Relaxed structures from a DFT study of the reaction O-H* + InCl3 → O-InCl2* + HCl (first ligand exchange) on hydroxylated bixbyite In2O3(111), with 3.4 bridging OH per nm²

They can include metastable forms and reference structures, such as a clean host or a free molecule. Learned potentials proposed many of the starting structures, and made any amorphous part.

A slab (Cl3H12In49O78), relaxed in r2SCAN+rVV10 with the first 49 atoms held:
142
Lattice="14.3236 0 0 -7.1618 12.4046 0 0 0 27.5" pbc="T T F"
H 4.276 0.312 6.001
H 11.913 3.546 6
H 5.291 8.563 6
H 0.086 6.326 6.257
H -1.729 9.163 6.256
H 1.632 9.319 6.257
O 4.125 0.157 6.938
O 12.12 3.493 6.937
O 5.232 8.755 6.94
O -0.043 6.332 7.211
O 1.694 9.202 7.21
O -1.659 9.272 7.21
O 3.449 5.996 7.621
O -3.697 6.417 7.621
O 0.241 12.394 7.621
O 8.838 3.029 7.812
O 5.363 3.233 7.812
O 7.277 6.14 7.812
O 10.528 0.131 7.859
O 2.008 3.218 7.858
O 8.942 9.053 7.859
In -1.904 5.331 8.169
In 3.492 8.091 8.17
In -1.595 11.385 8.169
In 3.666 1.933 8.328
In 7.031 1.986 8.265
In 10.812 2.209 8.328
In 9.084 5.096 8.264
In 5.364 5.319 8.264
In 7 8.26 8.328
In -0.003 8.269 8.389
In 1.7 5.216 8.525
In -3.497 8.32 8.525
In 1.79 11.269 8.525
In 0.347 2.245 8.673
In -5.394 10.978 8.673
In 5.04 11.583 8.672
O 1.87 0.644 8.817
O 12.826 1.298 8.816
O 6.782 10.46 8.818
O -0.257 4.351 9.133
O 3.517 10.007 9.134
O -3.268 10.448 9.133
O 5.279 0.783 9.196
O 11.002 4.181 9.196
O 5.197 7.437 9.195
O -1.653 7.294 9.305
O 1.667 7.327 9.305
O -0.021 10.185 9.306
O 7.319 2.24 10.333
O 5.452 4.952 10.326
O 8.727 5.21 10.334
O 10.539 1.85 10.529
O 3.473 2.346 10.516
O 7.447 8.216 10.524
O 1.95 4.891 10.681
O -3.9 8.268 10.688
O 1.959 11.646 10.7
O 0.289 2.023 10.845
O -5.56 11.134 10.845
O 5.257 11.64 10.841
In 12.529 1.336 11.13
In 2.061 0.87 11.163
In 5.424 1.28 11.208
In 10.485 4.054 11.215
In 5.563 7.068 11.208
In 6.885 10.183 11.169
In 0.016 4.155 11.281
In -3.574 10.328 11.311
In 3.569 10.332 11.318
In 7.155 4.133 11.369
In -2.048 7.38 11.447
In 8.762 1.199 11.489
In 3.819 4.215 11.463
In 1.788 6.929 11.463
In 8.899 6.99 11.465
In 0.261 10.481 11.467
O -0.291 6.249 11.791
O 1.884 9.027 11.783
O -1.602 9.503 11.806
O -1.919 3.392 11.89
O 5.188 9.036 11.946
O -3.253 12.383 11.936
O 6.898 0.047 12.146
O 3.763 6.42 12.134
O 10.859 5.931 12.16
O 5.573 3.053 12.354
O 8.87 3.334 12.399
O 7.002 6.032 12.38
O 12.602 0.916 13.282
O 1.64 0.973 13.286
O 7.156 10.492 13.314
O 9.167 0.898 13.508
O 0.28 3.989 13.456
O 3.306 4.071 13.467
O 9.005 7.509 13.459
O -3.89 10.199 13.457
O 3.598 10.656 13.5
O 1.49 6.98 13.809
O -1.82 7.568 13.845
O 0.362 10.195 13.834
In -1.582 2.998 13.97
In -0.333 6.009 13.993
In 2.102 9.079 13.969
In -1.799 9.655 13.997
In 5.353 9.403 14.113
In -3.679 12.334 14.102
In 14.316 0.002 14.211
In 3.498 6.049 14.336
In -3.667 6.437 14.334
In 0.163 12.38 14.345
In 5.192 3.16 14.435
In 10.836 0.161 14.491
In 1.888 2.921 14.484
In 8.855 2.94 14.49
In 7.297 6.288 14.459
In 8.737 9.327 14.463
O 6.96 2.066 14.791
O 3.783 8.133 14.774
O -1.8 11.587 14.772
O -2.052 4.948 14.88
O 9.034 5.069 14.876
O 5.479 5.228 14.862
O 3.655 1.822 15.028
O 10.966 2.444 15.009
O 6.91 8.301 15.032
O 0.035 1.944 15.304
O -5.502 11.422 15.385
O 5.443 11.515 15.412
O -4.01 8.291 15.593
O 2.132 4.788 15.669
O 1.95 11.952 15.734
H -0.263 2.074 16.231
H -5.43 11.538 16.34
H 5.498 11.462 16.373
H -4.026 8.068 16.532
In 11.148 3.917 16.605
H 2.157 4.809 16.63
H 1.882 12.355 16.608
Cl 9.001 2.85 17.253
Cl -3.334 6.038 17.693
Cl -1.427 2.762 17.836

A slab (Cl3H12In49O78), relaxed in r2SCAN+rVV10 with the first 49 atoms held:
142
Lattice="14.3236 0 0 -7.1618 12.4046 0 0 0 27.5" pbc="T T F"
H 4.276 0.312 6.001
H 11.913 3.546 6
H 5.291 8.563 6
H 0.086 6.326 6.257
H -1.729 9.163 6.256
H 1.632 9.319 6.257
O 4.125 0.157 6.938
O 12.12 3.493 6.937
O 5.232 8.755 6.94
O -0.043 6.332 7.211
O 1.694 9.202 7.21
O -1.659 9.272 7.21
O 3.449 5.996 7.621
O -3.697 6.417 7.621
O 0.241 12.394 7.621
O 8.838 3.029 7.812
O 5.363 3.233 7.812
O 7.277 6.14 7.812
O 10.528 0.131 7.859
O 2.008 3.218 7.858
O 8.942 9.053 7.859
In -1.904 5.331 8.169
In 3.492 8.091 8.17
In -1.595 11.385 8.169
In 3.666 1.933 8.328
In 7.031 1.986 8.265
In 10.812 2.209 8.328
In 9.084 5.096 8.264
In 5.364 5.319 8.264
In 7 8.26 8.328
In -0.003 8.269 8.389
In 1.7 5.216 8.525
In -3.497 8.32 8.525
In 1.79 11.269 8.525
In 0.347 2.245 8.673
In -5.394 10.978 8.673
In 5.04 11.583 8.672
O 1.87 0.644 8.817
O 12.826 1.298 8.816
O 6.782 10.46 8.818
O -0.257 4.351 9.133
O 3.517 10.007 9.134
O -3.268 10.448 9.133
O 5.279 0.783 9.196
O 11.002 4.181 9.196
O 5.197 7.437 9.195
O -1.653 7.294 9.305
O 1.667 7.327 9.305
O -0.021 10.185 9.306
O 7.324 2.258 10.313
O 5.459 4.946 10.319
O 8.734 5.228 10.327
O 10.558 1.844 10.522
O 3.475 2.339 10.518
O 7.448 8.213 10.527
O 1.944 4.893 10.692
O -3.911 8.282 10.697
O 1.959 11.647 10.684
O 0.293 2.021 10.852
O -5.562 11.137 10.854
O 5.249 11.629 10.862
In 6.891 10.183 11.138
In 2.055 0.872 11.175
In 5.417 1.294 11.201
In 12.534 1.339 11.177
In 10.51 4.059 11.211
In 5.571 7.057 11.193
In 0.005 4.145 11.322
In 7.176 4.128 11.344
In -3.571 10.335 11.317
In 3.53 10.316 11.322
In 3.824 4.21 11.439
In 8.762 1.204 11.457
In 1.792 6.943 11.458
In 8.91 7 11.477
In -2.05 7.398 11.465
In 0.264 10.501 11.463
O -0.296 6.251 11.798
O 1.892 9.014 11.823
O -1.616 9.524 11.765
O 5.19 9.038 11.917
O -3.264 12.387 11.94
O -1.931 3.389 11.952
O 6.884 0.097 12.11
O 3.788 6.41 12.127
O 10.818 5.957 12.161
O 7.016 6.028 12.348
O 5.603 3.063 12.361
O 8.895 3.339 12.37
O 1.653 0.932 13.329
O 12.662 0.909 13.304
O 7.22 10.396 13.336
O 9.166 0.857 13.449
O 3.327 4.012 13.436
O 0.284 3.94 13.495
O 8.946 7.503 13.518
O -3.861 10.203 13.503
O 3.539 10.581 13.538
O 1.557 6.962 13.745
O 0.343 10.295 13.665
O -1.848 7.632 13.827
In -0.306 6.048 13.992
In 5.355 9.496 13.994
In -1.716 9.701 13.966
In -1.671 3.048 14.113
In 2.007 9.084 14.124
In -3.646 12.344 14.106
In 7.161 12.38 14.232
In 7.338 0.022 14.325
In 3.454 5.972 14.266
In -3.639 6.344 14.35
In 8.999 2.92 14.443
In 5.241 3.156 14.443
In 7.344 6.196 14.397
In 10.823 0.154 14.504
In 1.89 2.905 14.484
In 8.802 9.315 14.508
O 7.061 2.147 14.844
O -1.973 5.058 14.772
O -1.779 11.628 14.779
O 9.014 5.022 14.873
O 5.476 5.269 14.861
O 3.964 8.049 14.874
O 3.683 1.833 15.037
O 10.926 2.259 15.027
O 6.758 8.171 15.186
O 5.461 11.433 15.331
O 0.037 1.919 15.407
O -5.543 11.342 15.444
O 2.172 4.78 15.657
O -4.202 8.057 15.719
O 1.888 12.066 15.704
H 5.489 11.149 16.267
H -0.109 1.927 16.36
Cl 1.136 8.87 16.412
H -5.529 11.433 16.404
H 1.821 11.37 16.369
H 2.376 4.836 16.597
In 5.189 7.762 16.57
H -3.899 8.176 16.622
Cl 5.369 9.748 17.906
Cl 4.629 5.995 17.979

A slab (Cl3H12In49O78), relaxed in r2SCAN+rVV10 with the first 49 atoms held:
142
Lattice="14.3236 0 0 -7.1618 12.4046 0 0 0 27.5" pbc="T T F"
H 4.276 0.312 6.001
H 11.913 3.546 6
H 5.291 8.563 6
H 0.086 6.326 6.257
H -1.729 9.163 6.256
H 1.632 9.319 6.257
O 4.125 0.157 6.938
O 12.12 3.493 6.937
O 5.232 8.755 6.94
O -0.043 6.332 7.211
O 1.694 9.202 7.21
O -1.659 9.272 7.21
O 3.449 5.996 7.621
O -3.697 6.417 7.621
O 0.241 12.394 7.621
O 8.838 3.029 7.812
O 5.363 3.233 7.812
O 7.277 6.14 7.812
O 10.528 0.131 7.859
O 2.008 3.218 7.858
O 8.942 9.053 7.859
In -1.904 5.331 8.169
In 3.492 8.091 8.17
In -1.595 11.385 8.169
In 3.666 1.933 8.328
In 7.031 1.986 8.265
In 10.812 2.209 8.328
In 9.084 5.096 8.264
In 5.364 5.319 8.264
In 7 8.26 8.328
In -0.003 8.269 8.389
In 1.7 5.216 8.525
In -3.497 8.32 8.525
In 1.79 11.269 8.525
In 0.347 2.245 8.673
In -5.394 10.978 8.673
In 5.04 11.583 8.672
O 1.87 0.644 8.817
O 12.826 1.298 8.816
O 6.782 10.46 8.818
O -0.257 4.351 9.133
O 3.517 10.007 9.134
O -3.268 10.448 9.133
O 5.279 0.783 9.196
O 11.002 4.181 9.196
O 5.197 7.437 9.195
O -1.653 7.294 9.305
O 1.667 7.327 9.305
O -0.021 10.185 9.306
O 7.321 2.237 10.333
O 5.446 4.943 10.325
O 8.717 5.202 10.328
O 10.545 1.845 10.53
O 3.476 2.338 10.525
O 7.449 8.215 10.519
O 1.945 4.881 10.682
O -3.906 8.28 10.686
O 1.962 11.648 10.701
O 0.285 2.017 10.848
O -5.56 11.138 10.847
O 5.26 11.646 10.852
In 2.055 0.87 11.172
In 5.422 1.278 11.21
In 12.529 1.341 11.162
In 10.495 4.049 11.207
In 5.56 7.064 11.205
In 6.887 10.18 11.17
In 0.005 4.142 11.298
In -3.583 10.331 11.314
In 3.572 10.318 11.303
In 7.157 4.129 11.365
In 8.767 1.2 11.492
In 3.817 4.212 11.462
In 1.785 6.921 11.455
In 8.9 6.986 11.454
In -2.056 7.394 11.45
In 0.268 10.487 11.46
O -0.295 6.249 11.769
O 1.883 9.018 11.768
O -1.606 9.531 11.777
O -1.933 3.382 11.938
O 5.194 9.029 11.943
O -3.259 12.382 11.952
O 10.841 5.933 12.117
O 3.76 6.417 12.132
O 6.905 0.06 12.155
O 5.59 3.042 12.368
O 8.885 3.329 12.393
O 6.996 6.029 12.368
O 1.628 0.964 13.309
O 12.6 0.961 13.334
O 7.169 10.483 13.309
O 9.178 0.916 13.522
O 0.29 3.956 13.462
O 3.318 4.064 13.464
O 9.02 7.493 13.45
O -3.887 10.192 13.488
O 3.592 10.632 13.465
O 1.483 6.976 13.801
O -1.86 7.611 13.807
O 0.364 10.202 13.8
In -0.349 6.025 13.953
In 2.098 9.074 13.953
In -1.774 9.678 13.959
In -1.619 3.047 14.069
In 5.359 9.393 14.113
In -3.685 12.329 14.116
In 7.144 12.394 14.225
In 3.493 6.044 14.333
In 10.649 6.351 14.306
In 0.161 12.397 14.348
In 5.202 3.159 14.443
In 7.277 6.284 14.443
In 10.835 0.092 14.474
In 1.888 2.92 14.472
In 8.877 2.966 14.48
In 8.746 9.293 14.469
O -2.026 5.017 14.725
O 8.967 5.049 14.847
O 3.777 8.131 14.768
O -1.792 11.598 14.775
O 6.999 2.09 14.856
O 5.469 5.227 14.87
O 3.66 1.821 15.031
O 6.912 8.288 15.031
O 10.93 2.275 15.179
O 0.015 1.948 15.376
O -5.51 11.398 15.401
O 5.451 11.434 15.364
O 2.166 4.773 15.677
O -4.11 8.111 15.683
O 1.922 11.877 15.67
H -0.143 2.094 16.322
H 5.412 11.458 16.332
H -5.457 11.511 16.357
H 2.205 4.798 16.637
H -4.204 7.974 16.63
H 1.935 11.922 16.632
In 11.072 2.472 17.246
Cl 8.874 3.191 17.648
Cl -1.283 3.618 17.853
Cl 11.382 0.228 18.035

A slab (Cl3H12In49O78), relaxed in r2SCAN+rVV10 with the first 49 atoms held:
142
Lattice="14.3236 0 0 -7.1618 12.4046 0 0 0 27.5" pbc="T T F"
H 4.276 0.312 6.001
H 11.913 3.546 6
H 5.291 8.563 6
H 0.086 6.326 6.257
H -1.729 9.163 6.256
H 1.632 9.319 6.257
O 4.125 0.157 6.938
O 12.12 3.493 6.937
O 5.232 8.755 6.94
O -0.043 6.332 7.211
O 1.694 9.202 7.21
O -1.659 9.272 7.21
O 3.449 5.996 7.622
O -3.696 6.416 7.621
O 0.241 12.394 7.621
O 8.838 3.029 7.812
O 5.363 3.233 7.812
O 7.277 6.14 7.812
O 10.528 0.13 7.859
O 2.008 3.218 7.858
O 8.942 9.052 7.859
In -1.904 5.331 8.169
In 3.492 8.091 8.17
In -1.595 11.385 8.169
In 3.666 1.933 8.328
In 7.031 1.986 8.265
In 10.812 2.209 8.328
In 9.084 5.096 8.264
In 5.364 5.319 8.264
In 7 8.26 8.328
In -0.003 8.269 8.389
In 1.7 5.216 8.525
In -3.497 8.32 8.525
In 1.79 11.269 8.525
In 0.347 2.245 8.673
In -5.394 10.978 8.673
In 5.04 11.583 8.672
O 1.87 0.644 8.817
O 12.826 1.298 8.816
O 6.782 10.46 8.818
O -0.257 4.351 9.133
O 3.517 10.007 9.134
O -3.268 10.448 9.133
O 5.279 0.783 9.196
O 11.002 4.181 9.196
O 5.198 7.437 9.195
O -1.653 7.294 9.305
O 1.667 7.327 9.305
O -0.021 10.185 9.306
O 7.319 2.252 10.322
O 5.452 4.952 10.327
O 8.722 5.216 10.328
O 10.552 1.842 10.521
O 3.475 2.336 10.511
O 7.445 8.218 10.527
O 1.949 4.892 10.688
O -3.909 8.278 10.688
O 1.959 11.639 10.695
O 0.291 2.023 10.848
O -5.56 11.14 10.842
O 5.247 11.635 10.855
In 2.054 0.871 11.169
In 5.415 1.282 11.203
In 12.533 1.344 11.17
In 10.504 4.052 11.207
In 5.573 7.067 11.203
In 6.887 10.189 11.151
In 0.003 4.144 11.316
In -3.584 10.332 11.313
In 3.555 10.323 11.323
In 7.168 4.132 11.366
In 3.824 4.202 11.435
In 8.761 1.2 11.462
In 1.792 6.934 11.451
In 8.907 6.99 11.468
In -2.053 7.395 11.461
In 0.254 10.498 11.461
O -0.28 6.259 11.788
O 1.886 9.02 11.801
O -1.617 9.53 11.769
O -1.931 3.389 11.942
O -3.269 12.386 11.947
O 5.187 9.034 11.955
O 6.877 0.069 12.123
O 10.843 5.937 12.137
O 3.774 6.432 12.151
O 5.598 3.046 12.361
O 8.892 3.328 12.375
O 7.002 6.034 12.37
O 12.643 0.931 13.302
O 1.647 0.972 13.312
O 7.205 10.491 13.289
O 3.306 4.01 13.418
O 9.15 0.835 13.453
O 0.268 3.954 13.488
O 9.015 7.489 13.474
O -3.888 10.2 13.489
O 3.572 10.582 13.546
O 0.332 10.245 13.746
O 1.538 6.987 13.799
O -1.844 7.628 13.81
In -0.326 6.041 13.973
In 2.03 9.091 14.011
In -1.778 9.695 13.96
In -1.693 3.061 14.105
In 5.405 9.472 14.068
In -3.677 12.34 14.113
In -0.004 0.005 14.215
In 7.325 0.016 14.329
In 3.478 5.955 14.277
In -3.666 6.347 14.336
In 5.234 3.141 14.439
In 7.282 6.281 14.442
In 10.833 0.172 14.486
In 1.879 2.909 14.469
In 8.971 2.946 14.454
In 8.753 9.298 14.478
O -1.996 5.064 14.771
O 5.451 5.227 14.846
O -1.793 11.621 14.775
O 7.052 2.128 14.857
O 8.956 5.049 14.879
O 3.851 8.1 14.918
O 3.671 1.833 15.043
O 10.901 2.277 15.022
O 6.876 8.3 15.031
O 0.019 1.942 15.397
O -5.516 11.394 15.405
O 5.464 11.462 15.353
O 2.145 4.784 15.649
O -4.116 8.124 15.692
O 1.903 12.053 15.694
H 5.455 11.238 16.299
H -0.121 1.949 16.351
H -5.467 11.499 16.362
H 1.859 11.586 16.533
H 2.391 4.809 16.581
H -4.157 8.027 16.648
Cl 1.338 8.901 16.685
In 3.672 8.205 16.978
Cl 4.806 9.984 18.041
Cl 3.868 6.17 18.105

A slab (Cl2H11In49O78), relaxed in r2SCAN+rVV10 with the first 49 atoms held:
140
Lattice="14.3236 0 0 -7.1618 12.4046 0 0 0 27.5" pbc="T T F"
H 4.276 0.312 6.001
H 11.913 3.546 6
H 5.291 8.563 6
H 0.086 6.326 6.257
H -1.729 9.163 6.256
H 1.632 9.319 6.257
O 4.125 0.157 6.938
O 12.12 3.493 6.937
O 5.232 8.755 6.94
O -0.043 6.332 7.211
O 1.694 9.202 7.21
O -1.659 9.272 7.21
O 3.449 5.996 7.621
O -3.697 6.417 7.621
O 0.241 12.394 7.621
O 8.838 3.029 7.812
O 5.363 3.233 7.812
O 7.277 6.14 7.812
O 10.528 0.131 7.859
O 2.008 3.218 7.858
O 8.942 9.053 7.859
In -1.904 5.331 8.169
In 3.492 8.091 8.17
In -1.595 11.385 8.169
In 3.666 1.933 8.328
In 7.031 1.986 8.265
In 10.812 2.209 8.328
In 9.084 5.096 8.264
In 5.364 5.319 8.264
In 7 8.26 8.328
In -0.003 8.269 8.389
In 1.7 5.216 8.525
In -3.497 8.32 8.525
In 1.79 11.269 8.525
In 0.347 2.245 8.673
In -5.394 10.978 8.673
In 5.04 11.583 8.672
O 1.87 0.644 8.817
O 12.826 1.298 8.816
O 6.782 10.46 8.818
O -0.257 4.351 9.133
O 3.517 10.007 9.134
O -3.268 10.448 9.133
O 5.279 0.783 9.196
O 11.002 4.181 9.196
O 5.197 7.437 9.195
O -1.653 7.294 9.305
O 1.667 7.327 9.305
O -0.021 10.185 9.306
O 7.324 2.228 10.338
O 5.448 4.941 10.328
O 8.724 5.186 10.339
O 3.475 2.353 10.522
O 7.451 8.205 10.522
O 10.542 1.831 10.55
O 1.942 4.888 10.683
O -3.901 8.276 10.693
O 1.955 11.652 10.709
O 0.299 2.029 10.837
O -5.55 11.14 10.833
O 5.26 11.647 10.843
In 12.551 1.353 11.146
In 2.053 0.871 11.167
In 5.387 1.312 11.187
In 10.5 4.032 11.212
In 5.566 7.076 11.212
In 6.895 10.18 11.165
In 0.002 4.147 11.307
In -3.579 10.335 11.313
In 3.576 10.334 11.316
In 7.158 4.119 11.366
In 0.264 10.482 11.44
In 8.767 1.184 11.532
In 3.811 4.23 11.467
In 1.782 6.93 11.453
In 8.905 6.977 11.466
In -2.06 7.388 11.46
O -0.29 6.259 11.77
O 1.862 9.036 11.776
O -1.592 9.54 11.79
O -1.924 3.394 11.931
O -3.263 12.389 11.95
O 5.191 9.047 11.956
O 6.854 0.055 12.085
O 10.839 5.915 12.131
O 3.759 6.433 12.125
O 5.594 3.042 12.386
O 8.884 3.254 12.39
O 6.999 6.019 12.373
O 1.634 0.978 13.296
O 12.681 0.958 13.267
O 7.249 10.459 13.267
O 0.277 3.967 13.474
O 3.307 4.085 13.465
O 9.034 7.469 13.465
O -3.88 10.187 13.474
O 3.558 10.68 13.482
O 9.053 0.734 13.649
O 1.486 7 13.796
O -1.858 7.621 13.788
In 2.098 9.093 13.944
O 0.366 10.266 13.907
In -0.337 6.04 13.958
In -1.79 9.676 13.972
In -1.658 3.078 14.102
In 5.385 9.442 14.131
In -3.74 12.341 14.111
In 7.111 0.08 14.205
In 7.166 12.371 14.219
In 3.492 6.075 14.335
In 10.656 6.339 14.333
In 10.966 0.2 14.38
In 1.871 2.936 14.48
In 8.937 2.961 14.473
In 5.181 3.199 14.455
In 7.276 6.292 14.452
In 8.757 9.287 14.46
O 3.786 8.162 14.747
O -1.993 5.072 14.777
O -1.858 11.612 14.783
O 7.002 2.135 14.888
O 10.888 2.315 14.937
O 8.944 5.043 14.887
O 5.456 5.253 14.883
O 3.656 1.841 15.028
O 6.926 8.291 15.028
O 5.571 11.349 15.298
O 0.006 1.949 15.36
O -5.467 11.408 15.396
O 2.164 4.804 15.678
O -4.074 8.134 15.676
H -0.148 1.843 16.314
H -5.453 11.556 16.349
O 3.211 12.275 16.494
H 2.25 4.819 16.636
H -4.16 8.026 16.628
H 10.203 0.759 16.83
In 4.985 11.437 17.261
Cl 13.559 0.671 18.246
Cl 4.609 9.474 18.428

A slab (Cl2H11In49O78), relaxed in r2SCAN+rVV10 with the first 49 atoms held:
140
Lattice="14.3236 0 0 -7.1618 12.4046 0 0 0 27.5" pbc="T T F"
H 4.276 0.312 6.001
H 11.913 3.546 6
H 5.291 8.563 6
H 0.086 6.326 6.257
H -1.729 9.163 6.256
H 1.632 9.319 6.257
O 4.125 0.157 6.938
O 12.12 3.493 6.937
O 5.232 8.755 6.94
O -0.043 6.332 7.211
O 1.694 9.202 7.21
O -1.659 9.272 7.21
O 3.449 5.996 7.621
O -3.697 6.417 7.621
O 0.241 12.394 7.621
O 8.838 3.029 7.812
O 5.363 3.233 7.812
O 7.277 6.14 7.812
O 10.528 0.131 7.859
O 2.008 3.218 7.858
O 8.942 9.053 7.859
In -1.904 5.331 8.169
In 3.492 8.091 8.17
In -1.595 11.385 8.169
In 3.666 1.933 8.328
In 7.031 1.986 8.265
In 10.812 2.209 8.328
In 9.084 5.096 8.264
In 5.364 5.319 8.264
In 7 8.26 8.328
In -0.003 8.269 8.389
In 1.7 5.216 8.525
In -3.497 8.32 8.525
In 1.79 11.269 8.525
In 0.347 2.245 8.673
In -5.394 10.978 8.673
In 5.04 11.583 8.672
O 1.87 0.644 8.817
O 12.826 1.298 8.816
O 6.782 10.46 8.818
O -0.257 4.351 9.133
O 3.517 10.007 9.134
O -3.268 10.448 9.133
O 5.279 0.783 9.196
O 11.002 4.181 9.196
O 5.197 7.437 9.195
O -1.653 7.294 9.305
O 1.667 7.327 9.305
O -0.021 10.185 9.306
O 7.315 2.241 10.339
O 5.441 4.939 10.332
O 8.711 5.208 10.329
O 10.531 1.847 10.52
O 3.48 2.339 10.534
O 7.448 8.218 10.53
O 1.96 4.886 10.676
O -3.906 8.282 10.693
O 1.957 11.651 10.705
O 0.291 2.014 10.843
O 5.255 11.63 10.834
O -5.56 11.144 10.851
In 12.524 1.328 11.119
In 2.052 0.876 11.189
In 5.416 1.28 11.215
In 10.486 4.06 11.195
In 5.559 7.064 11.209
In 6.887 10.186 11.186
In 0.026 4.15 11.277
In -3.587 10.336 11.319
In 3.57 10.317 11.305
In 7.152 4.131 11.372
In 8.765 1.204 11.494
In 3.816 4.209 11.491
In 1.789 6.925 11.456
In 8.9 6.989 11.467
In -2.055 7.395 11.455
In 0.266 10.492 11.465
O -0.29 6.255 11.765
O 1.878 9.02 11.768
O -1.609 9.539 11.782
O -1.923 3.39 11.858
O 5.192 9.029 11.952
O -3.268 12.388 11.97
O 10.838 5.935 12.123
O 3.762 6.411 12.142
O 6.91 0.073 12.168
O 5.594 3.036 12.392
O 8.894 3.341 12.398
O 6.995 6.027 12.378
O 12.553 0.921 13.248
O 1.614 0.99 13.339
O 7.163 10.512 13.324
O 0.306 3.958 13.425
O 9.186 0.948 13.538
O 3.305 4.053 13.496
O 9.018 7.471 13.475
O -3.894 10.192 13.494
O 3.572 10.637 13.464
O 1.484 6.979 13.801
O -1.854 7.611 13.813
O 0.361 10.213 13.805
In -1.61 3.028 13.935
In -0.341 6.016 13.951
In 2.094 9.077 13.956
In -1.78 9.682 13.966
In 5.355 9.402 14.119
In -3.706 12.333 14.139
In 14.268 0.043 14.256
In 3.485 6.041 14.342
In 10.66 6.343 14.323
In 7.32 0.006 14.36
In 10.837 0.1 14.474
In 1.839 2.916 14.515
In 8.941 2.955 14.478
In 5.198 3.154 14.468
In 7.28 6.274 14.453
In 8.735 9.299 14.471
O -2.023 4.986 14.677
O 3.774 8.131 14.771
O -1.798 11.61 14.776
O 7.036 2.114 14.905
O 8.974 5.022 14.904
O 5.466 5.225 14.886
O 6.908 8.285 15.026
O 3.643 1.826 15.061
O 11.04 2.228 15.258
O -0.246 1.952 15.411
O -5.517 11.414 15.407
O 5.425 11.415 15.362
O 2.101 4.773 15.675
O -4.107 8.114 15.682
O 1.921 11.877 15.681
H 5.417 11.434 16.334
H -5.463 11.533 16.362
H 2.03 4.822 16.633
H -4.155 8.006 16.636
H 1.909 11.958 16.64
In 12.515 2.244 16.815
Cl 12.014 0.317 18.12
Cl -1.419 4.146 18.104

A slab (Cl2H11In49O78), relaxed in r2SCAN+rVV10 with the first 49 atoms held:
140
Lattice="14.3236 0 0 -7.1618 12.4046 0 0 0 27.5" pbc="T T F"
H 4.276 0.312 6.001
H 11.913 3.546 6
H 5.291 8.563 6
H 0.086 6.326 6.257
H -1.729 9.163 6.256
H 1.632 9.319 6.257
O 4.125 0.157 6.938
O 12.12 3.493 6.937
O 5.232 8.755 6.94
O -0.043 6.332 7.211
O 1.694 9.202 7.21
O -1.659 9.272 7.21
O 3.449 5.996 7.621
O -3.697 6.417 7.621
O 0.241 12.394 7.621
O 8.838 3.029 7.812
O 5.363 3.233 7.812
O 7.277 6.14 7.812
O 10.528 0.131 7.859
O 2.008 3.218 7.858
O 8.942 9.053 7.859
In -1.904 5.331 8.169
In 3.492 8.091 8.17
In -1.595 11.385 8.169
In 3.666 1.933 8.328
In 7.031 1.986 8.265
In 10.812 2.209 8.328
In 9.084 5.096 8.264
In 5.364 5.319 8.264
In 7 8.26 8.328
In -0.003 8.269 8.389
In 1.7 5.216 8.525
In -3.497 8.32 8.525
In 1.79 11.269 8.525
In 0.347 2.245 8.673
In -5.394 10.978 8.673
In 5.04 11.583 8.672
O 1.87 0.644 8.817
O 12.826 1.298 8.816
O 6.782 10.46 8.818
O -0.257 4.351 9.133
O 3.517 10.007 9.134
O -3.268 10.448 9.133
O 5.279 0.783 9.196
O 11.002 4.181 9.196
O 5.197 7.437 9.195
O -1.653 7.294 9.305
O 1.667 7.327 9.305
O -0.021 10.185 9.306
O 7.321 2.246 10.333
O 5.438 4.947 10.335
O 8.727 5.182 10.34
O 3.459 2.356 10.531
O 7.458 8.196 10.519
O 10.545 1.826 10.558
O 1.957 4.905 10.695
O -3.902 8.267 10.687
O 1.931 11.661 10.696
O 0.299 2.033 10.843
O -5.546 11.143 10.822
O 5.253 11.645 10.841
In 6.901 10.188 11.113
In 2.037 0.868 11.193
In 5.365 1.328 11.181
In 12.552 1.339 11.168
In 10.504 4.021 11.213
In 5.582 7.055 11.201
In 0.007 4.153 11.314
In -3.585 10.332 11.309
In 3.534 10.337 11.307
In 7.162 4.115 11.37
In 0.243 10.489 11.449
In 8.76 1.186 11.538
In 3.812 4.23 11.486
In 1.808 6.943 11.463
In 8.921 6.97 11.461
In -2.045 7.385 11.463
O -0.261 6.262 11.8
O 1.844 9.022 11.792
O -1.623 9.53 11.767
O -1.917 3.379 11.938
O 5.186 9.045 11.878
O -3.281 12.396 11.961
O 6.836 0.097 12.055
O 10.867 5.902 12.126
O 3.789 6.463 12.193
O 5.58 3.059 12.389
O 8.887 3.252 12.398
O 7.01 6.012 12.374
O 7.289 10.457 13.216
O 1.582 0.935 13.338
O 12.68 0.925 13.302
O 3.482 10.667 13.426
O 0.278 3.956 13.49
O 3.291 4.089 13.481
O 9.069 7.442 13.461
O -3.887 10.18 13.473
O 9.03 0.738 13.672
O 0.29 10.333 13.736
O 1.558 7.018 13.83
O -1.821 7.617 13.796
In -0.296 6.046 13.986
In 2.011 9.142 14.01
In 5.474 9.447 13.95
In -1.799 9.68 13.964
In -1.668 3.06 14.102
In -3.771 12.329 14.119
In 7.06 0.104 14.169
In -3.64 6.317 14.332
In 7.098 12.3 14.296
In 10.947 0.157 14.441
In 3.489 6.082 14.373
In 7.299 6.265 14.449
In 1.859 2.911 14.477
In 8.944 2.925 14.487
In 5.16 3.206 14.46
In 8.776 9.254 14.456
O -1.965 5.063 14.784
O -1.89 11.616 14.793
O 6.974 2.151 14.882
O 10.898 2.28 14.938
O 8.957 5.017 14.885
O 5.433 5.278 14.891
O 3.873 8.368 14.938
O 3.636 1.837 15.029
O 6.933 8.266 14.964
O 5.429 11.173 15.294
O -0.01 1.913 15.41
O -5.512 11.35 15.414
O 2.161 4.805 15.685
O -4.056 8.11 15.667
H -0.17 1.937 16.36
H -5.495 11.426 16.375
O 3.067 11.829 16.36
In 3.995 9.941 16.514
H 2.167 4.883 16.644
H -4.079 8.033 16.625
Cl 1.444 9.223 16.581
H 2.132 11.783 16.586
Cl 4.974 9.284 18.513
